Simulation summary

InGaZnO4 with an amorphous structure, O atom (bonded to 1 In and 3 Zn; 2.53 Å from the defect) at an O vacancy holding one H (charge -1; as H on metal; the missing O was bonded to 2 In, 1 Ga and 1 Zn; nearest metals In at 2.1 Å, Ga at 2.1 Å, Zn at 2.2 Å, In at 2.3 Å and Zn at 3.3 Å) | HSE06 on r²SCAN geometries (remark: such values missed their lab check; a learned potential made the glass; it may ionize in a larger cell; metals trap two of the electrons, and in HSE06 such forms are almost never as stable as charge +1) | quadrupole coupling C_Q of ¹⁷O: -1.94 MHz